DFT results

tetragonal Ga2Ru3Nb (No. 123) / r2SCAN / Ga 4p PDOS per atom integrated over occupied states: 2.1 / band center ε_4p − E_F of occupied Ga states: -3.97 eV
tetragonal Ru10MnNb5B4 (No. 83) / r2SCAN / 4d-projected local density of states at the Fermi level per eV per niobium atom: 0.46 / 3d-projected local density of states at the Fermi level per eV per manganese atom: 0.64 / 4d-projected local density of states at the Fermi level per eV per ruthenium atom: 0.34 / 2p-projected local density of states at the Fermi level per eV per boron atom: 0.075
tetragonal NiTbBC (No. 129) / r2SCAN / mean imaginary part of the interband dielectric function from 800 to 2500 nm: 21
hexagonal SnInTa4C2 (No. 187) / r2SCAN / reflectance at 450 nm: 43 % / reflectance at 550 nm: 46 % / reflectance at 633 nm: 50 % / reflectance at 650 nm: 53 %
orthorhombic ordered K1.5Li0.5Se (No. 72) / HSE06 / calculated bandgap energy: 3.0 eV
trigonal Hg2SrCs3F9 (No. 164) / r2SCAN / E_form: -2.7 eV atom⁻¹
rhombohedral BiLiSe2 (No. 166) / r2SCAN shifted to the HSE06 gap with spin–orbit coupling / refractive index perpendicular to the c axis at 589 nm: 4.38 / refractive index along the c axis at 589 nm: 4.30
Lu2TlC (P63/mmc) / r2SCAN / plasma frequency ω_p: 3.38 eV / √⟨v_F²⟩: 4.94 ×10⁵ m/s / ρ_0 × λ: 32.1 ×10⁻¹⁶ Ω m² / minimum plasma frequency: 0.60 eV / maximum plasma energy ħω_p: 4.11 eV / resistivity × MFP along the best axis: 22.1 ×10⁻¹⁶ Ω m²
BiNpCl6 (R-3) / r2SCAN+rVV10 / volume: 29 Å³/atom
Ba3Pd2Sn3 (Cmcm) / r2SCAN / reflectance at 450 nm: 45 % / reflectance at 550 nm: 44 % / reflectance at 633 nm: 46 % / reflectance at 650 nm: 46 %
Fe14ZnAl (P4/mmm) / r2SCAN / modulus of the aluminum nuclear quadrupole coupling e²Qq/h: 0.710 MHz / highest-frequency Al NQR line: 0.213 MHz
tetragonal PdHfAs (No. 139) / r2SCAN / 5d-projected local density of states at the Fermi level per eV per hafnium atom: 0.58 / 4d-projected local density of states at the Fermi level per eV per palladium atom: 0.28 / 4s-projected local density of states at the Fermi level per eV per arsenic atom: 0.020 / 4p-projected local density of states at the Fermi level per eV per arsenic atom: 0.11
orthorhombic UBa2O4 (No. 55) / r2SCAN+U / net magnetization: 0.0 μ_B/atom
Li2CePrO2Se2 (P4mm) / r2SCAN / effective mass of electrons in the (001) plane: 3.6 m_0
orthorhombic AlMgY3 (No. 63) / r2SCAN / volume: 27 Å³/atom
orthorhombic PtDyGe2 (No. 71) / r2SCAN / unscreened plasma energy of the conduction electrons: 3.49 eV / unscreened plasma energy (minimum over polarisation directions): 2.47 eV / lowest plasmon excitation energy: 16.74 eV / solar absorptance of an opaque sample: 49 % / luminous transmittance of a 10 nm thick film: 25 % / bandwidth of hyperbolic dispersion: 0.00 eV
orthorhombic Ga2MgSrSi (No. 44) / r2SCAN / interband ε_2 at 3 eV: 19 / interband ε_2 at 5 eV: 5.8
rhombohedral AuNi2CoSc4 (No. 166) / r2SCAN (remark: With all its spins parallel, the crystal lies 98 meV per spin above this order in r2SCAN, which is far more than in the model. So its spins don't follow the model, and none of these values can be relied on) / average spin moment per Co atom including induced moments: 0.89 μB
Hf6In5Sb (Cmmm) / r2SCAN / nearest-neighbour spacing d(In–In): 3.00 angstrom / d_NN(Hf–In): 3.07 angstrom / d_NN(Hf–Sb): 3.07 angstrom
Ca4NiCo3Si8O24 (P1) / r2SCAN+U / separation of the two highest valence bands in the VBM spin channel: 0.05 eV
monoclinic Ta2TiSe6 (No. 12) / r2SCAN+rVV10 / position of the reflectivity dip: 450 nm / reflectance at the dip minimum: 20 %
triclinic Mo2Hg2O7 (No. 2) / r2SCAN / elastic shear modulus: 26.7 GPa / elastic modulus (E): 66.8 GPa / Poisson's ratio: 0.25 / calculated density: 7.05 g cm⁻³ / bulk modulus −V(∂P/∂V): 36.9 GPa / A_U: 3.5
cubic Ho4Sb3 (No. 220) / r2SCAN+rVV10 / stiffness coefficient c11: 139 GPa / stiffness coefficient c12: 45.4 GPa / stiffness coefficient c44: 29.8 GPa
Au5SiSb (P4/mmm) / r2SCAN / total DOS at the Fermi energy calculated with SOC: 0.24 per eV per atom
rhombohedral Y8CSe3S3 (No. 166) / r2SCAN / highest-frequency S NQR line: 0.431 MHz
monoclinic MnLiP2S6 (No. 5) / r2SCAN+rVV10 / electron effective mass along a direction 2° from [101]: 3.0 m_0 / electron effective mass along a direction 6° from [10−1]: 4.0 m_0 / effective electron mass in the b direction: 5.0 m_0
YCo2Ga2 (P4/nmm) / r2SCAN / calculated density: 7.19 g cm⁻³
monoclinic UTl2Cl6 (No. 12) / HSE06 / largest absolute integrated magnetization in any U atomic sphere: 1.86 μB
rhombohedral SnPb3Sr3S8 (No. 166) / r2SCAN+rVV10 shifted to the HSE06 gap / refractive index perpendicular to the c axis at 589 nm: 2.65 / refractive index along the c axis at 589 nm: 2.75
orthorhombic Ga4Cu (No. 65) / r2SCAN / L*: 91 / CIE 1976 a* coordinate: 0.00 / b* coordinate in CIELAB colour space: -2 / C* (CIELAB color): 2
orthorhombic Sn2Ti (No. 70) / r2SCAN / Bader partial charge averaged over Ti sites: 1.00 e / Bader partial charge averaged over Sn sites: -0.50 e
Cs5S3 (I4/m) / r2SCAN+rVV10 / nearest-neighbour spacing d(S–S): 2.13 angstrom / nearest-neighbour spacing d(Cs–Cs): 3.31 angstrom / d_NN(Cs–S): 3.39 angstrom